Simulation summary

A neutral Si-on-Sn antisite in Si3Ge2Sn (P3m1) (24-atom cell) was studied in LDA, where its near-Fermi-level density of states (DOS, window half-width ≈ 0.4 eV) equals 0.074 states/eV per atom.
Within HSE06, SiC (Cm) is found to have a theoretical widest band gap in the vicinity of the Fermi level of 1.438 eV and a theoretical HOMO-LUMO gap of 1.438 eV. Experimentally, SiC (phase not stated) has a band gap of 3.26 eV.
Within SevenNet-l3i5 (machine-learned potential), Al on the Si site (4-fold site) in gamma-Si3N4 (on 1 of 12 sublattice sites) is found to have a ΔE_sub of 0.27 eV.
Within PBEsol, L10 NiFe (No. 123) is found to have a cell length a of 2.473 Å, a lattice constant c of 3.523 Å, a theoretical density of 8.824 g/cc, a mean nearest-neighbour distance of 2.473 Å and a minimum atomic pair distance r_min of 2.473 Å. In experiments on NiFe (P4/mmm), a = 2.533, c = 3.582 Å (tetrataenite, X-ray diffraction). In experiments on NiFe (tetrataenite, P4/mmm), the density is 8.275 g/cm³ (calculated from cell).
Within PET-OMAD-S+D3(BJ) (machine-learned potential), Al5InP6 (No. 8) is found to have a cell volume per atom of 20.7 Å³ per atom.
Sr2Pt2Cd (100) (No. 71) (4.5 Å thick film) was studied in PBEsol, where its vacuum work function equals 3.06 eV.
YPb3 (111) (No. 221) (11.3 Å thick film) was studied in LDA (remark: doubtful: it includes the strain energy of another functional's geometry), where its γ_surf equals 0.59 J/m².
Within HSE06@PBE, SnGeSi2O8 (No. 6) is found to have a theoretical widest band gap in the vicinity of the Fermi level of 4.301 eV and a theoretical HOMO-LUMO gap of 4.301 eV.
Within revPBE, Ni3Sn-type Ti3In (0001) (9.5 Å thick film) is found to have a near-Fermi-level density of states (DOS, window half-width ≈ 0.2 eV) of 1.639 states/eV per atom.
A sheet of HfSSe (P-3m1) (1 layer) was studied in PBE+D3(BJ), where its CBM depth below vacuum equals 4.97 eV.
Within HSE06, a sheet of Sn2SSe (remark: doubtful) is found to have an E_vac − E_VBM of 4.66 eV.
Ba6SiGeO10 (No. 121) was studied in MACE-MPA-0 (machine-learned potential), where its compression modulus equals 74 GPa.